Calculated properties

Within DFT (r2SCAN), oxygen vacancy with incorporated hydrogen near the interface between amorphous HfO₂ and the amorphous InGaZn₄O₇ beneath it (1.8 Å into the amorphous HfO2 from interface 1) (remark: one site in one model; shallow levels aren't counted; the passivant doesn't stay bonded at the defect) is found to have a charge state stable throughout the band gap of amorphous InGaZn₄O₇ of 3 e.
Within TASK, Mg_Zn near the a-Al₂O₃/a-InGaZn₄O₇ interface (2.4 Å into the amorphous InGaZn4O7 from interface 1) (remark: one site in one model; shallow levels aren't counted) is found to have a charge state stable throughout the band gap of amorphous InGaZn₄O₇ of 0.00 e.